Task: estimate the hybrid DFT (HSE06) result for VSn [R$\bar{3}$m, rhombohedral].
Answer: density of states N(E) averaged over approximately E$_{F}$ ± 0.2 eV 0.601 states/eV per atom and mean magnitude of the group velocity on the Fermi surface 5.155 10⁵ m/s

Q: What does DFT (r2SCAN) give for NiZnGa [Pmmm, orthorhombic]?
A: The density of states N(E) averaged over approximately E$_{F}$ ± 0.2 eV is 0.361 states/eV per atom and the mean magnitude of the group velocity on the Fermi surface is 7.279 10⁵ m/s.

Q: What does hybrid DFT (HSE06) give for Pd$_{3}$In$_{2}$ [P$\bar{3}$m1, trigonal]?
A: The density of states N(E) averaged over approximately E$_{F}$ ± 0.2 eV is 0.410 states/eV per atom.

Task: estimate the mBEEF result for MoPt$_{3}$Cu$_{2}$ [P4/mmm, tetragonal].
Answer: density of states N(E) averaged over approximately E$_{F}$ ± 0.2 eV 0.540 states/eV per atom

Task: estimate the DFT (LDA) result for Au$_{3}$AgZn$_{4}$ [R$\bar{3}$m, rhombohedral] (5 GPa).
Answer: density of states N(E) averaged over approximately E$_{F}$ ± 0.2 eV 0.236 states/eV per atom

Task: estimate the DFT (LDA) result for TaB$_{3}$ [C2/m, monoclinic].
Answer: density of states N(E) averaged over approximately E$_{F}$ ± 0.2 eV 0.169 states/eV per atom

Q: What does DFT (r2SCAN) give for CrMn2Ni [P4/mmm] (+1.5% uniaxial strain along [100], other dimensions held) (remark: doubtful)?
A: The density of states N(E) averaged over approximately E$_{F}$ ± 0.2 eV is 0.521 states/eV per atom, the mean magnitude of the group velocity on the Fermi surface is 3.726 10⁵ m/s, the spin polarisation of the electronic states near the Fermi level is -18.18 %, the maximum local spin moment is 3.802 μ_B, the total energy per atom referenced to zero strain is 1.530 meV atom⁻¹ and the σ$_{uniaxial}$ (tensile > 0) is 2.353 GPa.

Task: estimate the r2SCAN+SOC result for TaSn [P213].
Answer: density of states N(E) averaged over approximately E$_{F}$ ± 0.2 eV 0.336 states/eV per atom

Q: What does DFT (LDA) give for HfTa$_{3}$C$_{4}$ [Pm$\bar{3}$m, cubic]?
A: The density of states N(E) averaged over approximately E$_{F}$ ± 0.2 eV is 0.274 states/eV per atom.

Q: What does WC give for TiCrNiAl [F$\bar{4}$3m, cubic] (ε_[001] = -2.4%, uniaxial)?
A: The density of states N(E) averaged over approximately E$_{F}$ ± 0.2 eV is 1.673 states/eV per atom, the mean magnitude of the group velocity on the Fermi surface is 1.301 10⁵ m/s, the spin polarisation of the electronic states near the Fermi level is -62.65 % and the maximum local spin moment is 1.402 μ_B.

Task: estimate the rev-vdW-DF2 result for Au$_{2}$ZnSb [R3m, rhombohedral].
Answer: density of states N(E) averaged over approximately E$_{F}$ ± 0.2 eV 0.368 states/eV per atom and mean magnitude of the group velocity on the Fermi surface 8.776 10⁵ m/s

Q: What does hybrid DFT (HSE06) give for WSi [P4/nmm]?
A: The density of states N(E) averaged over approximately E$_{F}$ ± 0.2 eV is 0.170 states/eV per atom and the mean magnitude of the group velocity on the Fermi surface is 5.638 10⁵ m/s.